DFT results

r2SCAN gives Fe3AlSi2 [P6/mmm, hexagonal] a volume of 13.5 Å³/atom.

HSE06 predicts that LiAgBeSiS4 [I-4] has a calculated band gap of 3.80 eV.

r2SCAN predicts that the Ba12Sr4Ca7GeMo8O48(110) surface [Cm, monoclinic] has a surface energy of 0.92 J/m2.

r2SCAN+U gives Ce9Cu2O20 [I4_1/a, tetragonal] a volume of 13.1 Å³/atom.

r2SCAN+rVV10 predicts that CaMg4Se4S [I4/m, tetragonal] has a formation energy of -1.66 eV/atom.

r2SCAN predicts that Zn4Ti3Ge3O16 [P1] has an energy above competing phases of 45 meV/atom.

r2SCAN gives CaCdBe2F8 [I-4m2, tetragonal] a formation energy of -3.46 eV/atom.

r2SCAN with spin-orbit coupling gives Ac2ScAlO6 [R-3] a share of Rashba's pattern in the conduction edge's spins in r2SCAN of 0.00 % and a valley splitting of the valence edge in r2SCAN of 0.000 meV.

HSE06 gives SrLa2Ga2ZrN6 [Cc] a calculated band gap of 3.00 eV.

r2SCAN gives MgTa4C5 [I4/m] a density of 12.12 g/cm³, an energy above competing phases of 10 meV/atom, a cohesive energy of 7.70 eV/atom and a states at Fermi level of 0.21 per eV per atom.

r2SCAN+rVV10 predicts that Cs3Ga3Te2S4 [C2/c, monoclinic] has a mean surface energy of the equilibrium shape of 0.22 J/m², a share of the equilibrium shape on its main form of face of 36 %, a flatness of the equilibrium shape of 1.14, an elongation of the equilibrium shape of 2.43, a sphericity of the equilibrium shape of 0.82 and a formation energy of a 5 nm particle of -1.043 eV per atom.

HSE06 predicts that VO2(B) [C2/m, monoclinic] has a calculated least direct gap of 1.31 eV.

HSE06 gives Cd2InAsTe2 [Pmn2_1, orthorhombic] a calculated least direct gap of 0.94 eV and a calculated band gap with spin-orbit coupling of 0.71 eV.

r2SCAN+rVV10 predicts that La3Sb2N [Pnma, orthorhombic] has a calculated band gap of 0.15 eV.

r2SCAN+rVV10 gives Rh4Sb3Te5 [R3, rhombohedral] a density of 8.82 g/cm³, an energy above competing phases of 10 meV/atom, a cohesive energy of 4.22 eV/atom and a states at Fermi level of 0.38 per eV per atom.

r2SCAN gives Hf2GaAl [P4/mmm, tetragonal] a density of 10.29 g/cm³, an energy above competing phases of 133 meV/atom, a cohesive energy of 5.20 eV/atom and a states at Fermi level of 0.60 per eV per atom.

RPA, on RPBE's structures predicts that the Ag11Sb(001) surface [C2/m, monoclinic] (sites: 1) has an adsorption energy of S in the RPA of 0.19 eV.

r2SCAN+rVV10 predicts that the K2Ag(0001) surface [P6_3/mmc, hexagonal] has a surface energy of 0.15 J/m2.

r2SCAN+rVV10 gives the Ac2MgHfTe6(110) surface [P2_1/c, monoclinic] a surface energy of 0.61 J/m2.

HSE06 gives BiCuO2 [P21/m] a magnetic moment of 0.00 μB/atom.

r2SCAN gives Li17Zr9N18 [P3m1] a shear modulus of 109 GPa and a Young's modulus of 261 GPa.

r2SCAN+rVV10 gives an Ag(i) center in Li3Cd28VSe32 [P-42m, tetragonal] a binding energy of one added Ag atom of 0.09 eV, a volume that one added Ag atom takes up of 10.9 Å³ and a change of the cell's net moment with one Ag atom added of 1 μB.

r2SCAN predicts that the Cu3Be8Zn(01-12) surface [R3m, rhombohedral] has a surface energy of 2.25 J/m2.

HSE06 with spin-orbit coupling where it matters, at 300 K gives ZnAl2GeN4 [Pmn21] a density-of-states mass of the holes in HSE06 of 2.59 mₑ.